[HSE06 hybrid DFT] AlCu2BSe4 (100) surface [I-4, no. 82], 8.1 Å thick layer: mean NN distance = 2.152 Å, distance between the top and bottom atomic planes of the slab = 8.682 Å, minimum interatomic distance = 1.878 Å
[HISS] Ga3RhLa (100) surface [I4mm, no. 107], 4.3 Å thick layer: mean density of states in a window of roughly ±0.2 eV centred on EF = 0.818 states/eV per atom
[HSE06 hybrid DFT] Ga5PdLa [P4/mmm, no. 123]: mean density of states in a window of roughly ±0.4 eV centred on EF = 0.351 states/eV per atom
[HSE06+D3(BJ)] ordered SnS1.2Se0.8 [Cm, no. 8], Cl_Se (site 3 of 4), 1 in every 8 substituted (remark: doubtful: it includes the strain energy of another functional's geometry): substitution energy = -0.3 eV
[optB86b-vdW] B-Ta2O5 [C2/c, no. 15], H_i^{0}, 28-atom simulation cell (remark: doubtful: the moment doesn't fit the electron count, so bands are partly filled on this k-mesh): net spin magnetic moment per cell = 0.778 μB, largest atomic spin magnetic moment = 0.240 μB
[MS-PBEl] Hf2Te3 [R-3, no. 148]: mean density of states in a window of roughly ±0.2 eV centred on EF = 0.423 states/eV per atom
[SOGGA11] Zr5Se2S2 [C2/m]: mean density of states in a window of roughly ±0.4 eV centred on EF = 0.638 states/eV per atom
[PET-OMat-S (machine-learned potential)] Zr2Hf2MgSr3Sb8 [C2/m, no. 12]: volume per atom = 29 A^3/atom
[DFT (PBEsol)] AgPt2Mg4 [R-3m, no. 166]: mean density of states in a window of roughly ±0.2 eV centred on EF = 0.351 states/eV per atom
[MACE-MPA-0 (machine-learned potential)] Al5Ir2NiCo2 [Cm, no. 8]: Hill shear modulus = 91.43 GPa, polycrystalline Young's modulus (Hill) = 238.5 GPa, highest Gamma-point phonon wavenumber of the calculated cell = 346.2 cm-1, mixing energy relative to Co2Ni3Al5 and Co2Ir3Al5 in the C2/m structure = 4.647 meV/atom, Poisson's ratio from the Hill-averaged bulk and shear moduli = 0.304, longitudinal acoustic velocity (polycrystalline average) = 5.973 km s⁻¹
[HSE06 hybrid DFT] InGaB2P4 [Amm2], neutral Ga interstitial, 32-atom cell: calculated energy of the lowest unoccupied state relative to the highest occupied state = 0.000 eV
[DFT (PBEsol)] PdV5 (010) surface [C2/m, no. 12], 9.1 Å thick layer: vacuum work function = 3.9 eV
[HSE06 hybrid DFT] K3NO3 [I4cm, no. 108], S_O (6-fold site), 1 in every 12 substituted (remark: doubtful): calculated largest energy gap near the Fermi level = 1.644 eV
[r2SCAN meta-GGA] Cr2CeCSi2 [P4/mmm, no. 123]: mean density of states in a window of roughly ±0.4 eV centred on EF = 1.133 states/eV per atom
[HSE06 hybrid DFT] Sr4Hf3TiO12 [P-1], N substituting for O (site 5 of 6), 1 in 24 (remark: doubtful: it includes the strain energy of another functional's geometry): substitution energy = 5.7 eV
[r2SCAN meta-GGA] Al3Ir [Pnma, no. 62], In_Al (site 1 of 2), 1 in every 24 substituted: mean density of states in a window of roughly ±0.4 eV centred on EF = 0.223 states/eV per atom